DFT results

OH-terminated α-cristobalite SiO2(101) with 4.9 single Si-OH groups per nm², band of the Si-O stretch of O bonded to Si and Y (the higher in wavenumber of 2 such; one mode per cell) at the reacting site after the step Y-O-H* + HfCl4 → Y-O-HfCl3* + HCl (earlier: YCp3 binds at O-H and loses Cp as CpH, then H2O replaces the grafted group's Cp with OH, releasing CpH (twice)), slab model with a cell area of 1.6 nm² by r2SCAN+rVV10 (remark: such values missed their lab check in r2SCAN+rVV10; one OH had gained or lost an atom beforehand, which the equation doesn't show; the product may have lower forms) -> harmonic wavenumber 1085 cm-1, harmonic wavenumber with D in place of H 1084 cm-1